* La2Ag3Al5 [Ibam]: r2SCAN mean atomic volume 21 Å3/atom
* Si(NH2)2F2 [C2/m]: r2SCAN+rVV10 mean net atomic charge of Si from Bader analysis 3.28 e, mean net atomic charge of N from Bader analysis -1.65 e, mean net atomic charge of H from Bader analysis 0.44 e, mean net atomic charge of F from Bader analysis -0.88 e
* monoclinic AlAcCaS4 [P2_1/m]: r2SCAN shifted to the HSE06 gap refractive index at 589 nm for light polarized along b 2.30, n (λ = 589 nm, E at 4° to a) 2.33, refractive index at 589 nm nearly normal to the ab plane 2.39
* monoclinic Dy2NdK3O6 [C2/m]: r2SCAN conduction-band density-of-states effective mass 1.4 m0, effective density of states in the conduction band at 300 K 4.2e+19 cm⁻³, energy separation between the two lowest conduction bands 0.71 eV, m_h 2.7 m0, m_dh* 4.9 m0, effective density of states in the valence band at 300 K 2.7e+20 cm⁻³
* cubic Rh4Cu3YO12 [Im-3]: r2SCAN+U mean atomic volume 10 Å3/atom
* orthorhombic NiTaAs [Pnma]: r2SCAN mean Bader atomic volume of tantalum 14.3 Å3, mean Bader atomic volume of nickel 11.5 Å3, mean Bader atomic volume of arsenic 16.3 Å3
* Sr2Au3ZnGa4 [P-4m2]: r2SCAN C11 117 GPa, C12 37.9 GPa, C13 64.1 GPa, C33 106 GPa, C44 26.1 GPa, C66 20.8 GPa
* tetragonal CuNi2CoN [P4/mmm]: r2SCAN mean net atomic charge of Co from Bader analysis 0.60 e, mean net atomic charge of Ni from Bader analysis 0.35 e, mean net atomic charge of Cu from Bader analysis -0.01 e, mean net atomic charge of N from Bader analysis -1.29 e